Computed values

According to rev-vdW-DF2, the reaction MoO2(acac)2(g) → Mo(s) + 2 C2H2(g) + 6 CO(g) + 5 H2(g) (acac: acetylacetonate) (remark: this method missed its lab check, putting depositions too far uphill) has a ZPE-uncorrected reaction energy (electronic energies only) of 15.24 eV, a Gibbs free energy of reaction at 200 °C and 1 bar partial pressure of each gas of 5.29 eV, a Gibbs free energy of reaction at 300 °C and 1 bar partial pressure of each gas of 3.55 eV and a Gibbs free energy of reaction at 400 °C and 1 bar partial pressure of each gas of 1.81 eV.

According to optB88-vdW//rev-vdW-DF2, the reaction Ru(CH3)Cp(CO)2(g) + 3 HCHO(g) → Ru(s) + 3 C2H2(g) + 5 CO(g) + 4 H2(g) (remark: this method missed its lab check, putting depositions too far uphill) has a ZPE-uncorrected reaction energy (electronic energies only) of 9.35 eV, a Gibbs free energy of reaction at 200 °C and 1 bar partial pressure of each gas of 2.91 eV, a Gibbs free energy of reaction at 300 °C and 1 bar partial pressure of each gas of 1.79 eV and a Gibbs free energy of reaction at 400 °C and 1 bar partial pressure of each gas of 0.66 eV.

According to optB88-vdW//rev-vdW-DF2, the reaction Ir(EtCp)(CO)2(g) → Ir(s) + cyclo[C(CHCH3)CHCHCHCH](g) + 2 CO(g) + 1/2 H2(g) (remark: this method missed its lab check, putting depositions too far uphill) has a ZPE-uncorrected reaction energy (electronic energies only) of 2.28 eV, a Gibbs free energy of reaction at 200 °C and 1 bar partial pressure of each gas of 0.25 eV, a Gibbs free energy of reaction at 300 °C and 1 bar partial pressure of each gas of -0.11 eV and a Gibbs free energy of reaction at 400 °C and 1 bar partial pressure of each gas of -0.48 eV.

At the optB88-vdW//rev-vdW-DF2 level, the reaction Rh(hfac)(CO)2(g) + 4 O3(g) + 1/2 H2(g) → Rh(s) + CF3CHO(g) + CF2O(g) + 2 CO2(g) + 2 CO(g) + 4 O2(g) + HF(g) (hfac: hexafluoroacetylacetonate) (remark: this method missed its lab check, putting depositions too far uphill) shows a ZPE-uncorrected reaction energy (electronic energies only) of -12.21 eV, a Gibbs free energy of reaction at 200 °C and 1 bar partial pressure of each gas of -16.38 eV, a Gibbs free energy of reaction at 300 °C and 1 bar partial pressure of each gas of -17.23 eV and a Gibbs free energy of reaction at 400 °C and 1 bar partial pressure of each gas of -18.07 eV.